Computed values

reaction Ir(EtCp)(chd)* → Ir(cyclo[C(CHCH3)CHCHCHCH])(chd)* + H* on Ir(211) precovered with 7.7 CO per nm², 1.82 nm² cell, chd: 1,3-cyclohexadiene / rev-vdW-DF2 (remark: this method missed its lab check on clean surfaces' barriers; the barrier may be far too high, as the path may not begin at the reactant's lowest pose) / apparent activation energy relative to the gas-phase reactant -0.95 eV
reaction Ru(dmbd)(CO)3* → Ru(dmbd)(CO)2* + CO* on Ru(10-15) precovered with 1.2 dmbd per nm², 1.69 nm² cell, dmbd: 2,3-dimethylbutadiene / RPBE//rev-vdW-DF2 (remark: only an estimate, as no saddle converged; the top lies below the separated reactants or products) / apparent activation energy relative to the gas-phase reactant -1.17 eV
HCOOH(ads) → CHOH(ads) + O(ads) on Mo(321) at a Br precoverage of 6.3 nm⁻², 1.11 nm² cell / optB88-vdW//rev-vdW-DF2 (remark: the same calculation in rev-vdW-DF2 missed its lab check on clean surfaces' barriers; any barrier to entering the layer is left out) / apparent activation energy relative to the gas-phase reactant -0.47 eV